DFT results

1. imidazole adsorbed on amorphous SiO2 with 4.1 OH per nm², coverage 0.69 per nm², intact: rev-vdW-DF2//r2SCAN+rVV10 (remark: the same calculation in r2SCAN+rVV10 missed its lab check; one small patch, and a learned potential made the glass; the surface is metastable, as it has a lower form) adsorption energy (negative if bound) -1.28 eV